ThTl3, (111) film, about 11 Å thick, with La for the outermost Th by r²SCAN+SOC (remark: doubtful) -> work function 3.6 eV